[DFT-PBEsol] VTaTe4 [No. 10]: density of states within about 0.2 eV of the Fermi level = 0.594 states/eV per atom, spin polarisation near the Fermi level = 10.31 %, largest spin moment on one atom = 1.200 μB
[DFT-r2SCAN] RhCu3 [No. 67], under 6 GPa: density of states within about 0.2 eV of the Fermi level = 0.652 states/eV per atom
[rVV10] V4Ag5 [I4/mmm]: density of states within about 0.2 eV of the Fermi level = 0.651 states/eV per atom
[DFT-r2SCAN] Ca3Pb [No. 221], +2% equibiaxial strain in (110) (remark: doubtful: the average over energy may be far from the value at the Fermi level itself, and can even change the other way): density of states within about 0.2 eV of the Fermi level = 0.435 states/eV per atom, mean Fermi velocity = 1.429 10⁵ m/s
[DFT-PBEsol] Ag5CuSn2 [No. 25]: density of states within about 0.2 eV of the Fermi level = 0.270 states/eV per atom, shear modulus (Hill average) = 27.56 GPa, Young's modulus (Hill average) = 75.98 GPa, Poisson's ratio (Hill average) = 0.379, longitudinal speed of sound in a polycrystal = 3.762 km/s, transverse speed of sound in a polycrystal = 1.662 km/s
[DFT-PBEsol] CdSnAs2 [No. 166]: density of states within about 0.2 eV of the Fermi level = 0.552 states/eV per atom, mean Fermi velocity = 7.907 10⁵ m/s, shear modulus (Hill average) = 27.82 GPa, Young's modulus (Hill average) = 74.10 GPa, energy relative to the I-42d structure = 80.50 meV/atom, Poisson's ratio (Hill average) = 0.332 [experiment: CdSnAs2 (I-42d): Young's modulus = 75 GPa]
[DFT-PBE] Re2Co4TlGa [No. 166], keeping the Mn2Co4TlGa lattice: density of states within about 0.2 eV of the Fermi level = 1.154 states/eV per atom, spin polarisation near the Fermi level = -4.30 %, largest spin moment on one atom = 1.129 μB
[r2SCAN+rVV10] Ta4GeC3 [No. 215]: density of states within about 0.2 eV of the Fermi level = 0.339 states/eV per atom, shear modulus (Hill average) = 22.88 GPa, Young's modulus (Hill average) = 65.95 GPa, elastic constant C11 = 266.0 GPa, elastic constant C12 = 146.0 GPa, elastic constant C44 = 10.39 GPa